Simulation summary

[hybrid DFT (HSE06)] monoclinic CaLa2Se4 in P2/m, No. 10, Na substitutional on Ca, on 1 of 4 sublattice sites: theoretical largest gap near EF = 2.125 eV, theoretical energy gap between occupied and unoccupied states = 0.000 eV
[PET-OMAD-S (machine-learned potential)] hexagonal CaZnPH in P63mc, No. 186 (remark: without LO-TO splitting): ω_max(Γ) = 1365 cm⁻¹